Calculations on a neutral Te vacancy (V(Te)) in KLaTe₂ (No. 166) (calculated in a cell of 28 atoms) with PBE (remark: doubtful: the moment doesn't fit the electron count, so bands are partly filled on this k-mesh) yield a total spin moment per cell of 0.778 Bohr magnetons and a maximum atom-resolved spin moment of 0.046 Bohr magnetons.

Calculations on a sheet of 2H-SnS2 (P-3m1) (2 layers) with PBEsol+D3(BJ) yield a calculated minimum vertical band gap of 1.700 eV. As measured, bulk SnS2 (CdI2 type (C6), P-3m1) has a smallest direct gap of 2.88 eV (direct transition, optical absorption).

With PET-OMat-S (machine-learned potential), we obtain for a neutral Ge vacancy in Si3C2Ge (P21) (24-atom cell, from the pure elements) a formation energy of 1.14 eV.

With RPBE, we obtain for vanadium replacing Ti in B27 TiSi (V doping level: 25%) a DOS near E_F (about ±0.4 eV) of 0.532 states/eV per atom.